First-principles data

We ran transition-state theory on ωB97M-V//r²SCAN+rVV10 on the reaction [C5H9O2]* + Ru(EtCp)2 → EtCp* + [C5H9O2]Ru(EtCp) (Ru(EtCp)2 = bis(ethylcyclopentadienyl)ruthenium) at a full inhibitor layer of pivalic acid (bound by tBuCOOH + OH* → C5H9O2* + H2O; 0.7 per nm²) on methylated amorphous SiO2 (a model of SiOCH), with 2.8 Si-CH3 and 1.4 OH per nm² (1.45 nm² cell, gas at 10 Pa) (remark: not checked against measurements; a higher saddle may lie on the way; from a constrained structure, not a true saddle; one patch of a glass that a learned potential made; the slab may have a lower form; with estimated vibrations) and found that its log10 of the surface reaction rate constant relative to the adsorbed state, k in s⁻¹, T = 250 °C is -28.7.